Calculated properties

Compound  Space group  System  Theory  Substitutional energy [eV]
HfTi3C3N  R3m  W_Ti defect (site 2 of 3), 1-in-12 replacement  GGA-PBEsol  1.25